1. C11H12FIN4O3 (space group P1), at 0.5 GPa: r2SCAN+D3(BJ) largest C–ligand distance in the first coordination shell 1.431 Å, volumetric change -3.564 %